Computed values

At the optB88-vdW//r²SCAN+rVV10 level, the reaction O-H* + Ru(tmm)(CO)3 → O-Ru(CO)3(tmm·H)* (Ru(tmm)(CO)3 = tricarbonyl(trimethylenemethane)ruthenium) on model ruthenium native oxide, disordered RuO2 on Ru(0001), OH density 3.8 per nm² (1.57 nm² periodic slab model) (remark: r2SCAN+rVV10 missed its lab check on barriers; a lower path may exist; its electronic state is in doubt; one patch of a glass that a learned potential made) shows an E_TS − E(separated reactants) of -0.19 eV. According to r²SCAN+rVV10, the reaction ZrCp(NMe2)3 → C11H22N3Zr* + H* (by C-H scission; ZrCp(NMe2)3 = (cyclopentadienyl)tris(dimethylamido)zirconium) at a full inhibitor layer of aniline (bound by aniline → C6H6N* + ½ H2; 2.0 per nm²), less one molecule per cell, on bare W(110) slab (1.48 nm² periodic slab model) (remark: not checked against measurements) has an E_TS − E(separated reactants) of -1.41 eV, an activation barrier relative to the adsorbed state of 0.25 eV, an inhibitor-induced shift in transition-state energy (inhibited minus uninhibited surface, each at its best site) of 2.11 eV and a reaction energy to the adsorbed products, relative to the separated reactants of -2.71 eV.